First-principles data

defect complex of an O vacancy and 2 N substituted for 2 adjoining O in the vicinity of the a-SiO2–a-InGaZnO4 interface (structural model 2), within non-crystalline InGaZnO4, 3.2 Å from interface no. 1 | TASK (remark: one site in one model; a nearby site is lower; a lower state of another sort isn't counted; the defect moves or rebonds away from this site; includes a wider rearrangement of the stack; an unsure charge correction; the same calculation in HSE06 missed its lab check) | (+4/0) charge transition level above the VBM of amorphous InGaZnO4: 1.45 eV
vacant O site near the boundary between non-crystalline Al2O3 and non-crystalline InGaZnO4, within non-crystalline Al2O3, 1.2 Å from interface no. 1 | HISS (remark: one site in one model; one charge is only metastable; includes a wider rearrangement of the stack; a lower structure may be missing; the same calculation in HSE06 missed its lab check) | (+2/+1) charge transition level above the VBM of amorphous InGaZnO4: 4.78 eV | (+2/0) charge transition level above the VBM of amorphous InGaZnO4: 3.86 eV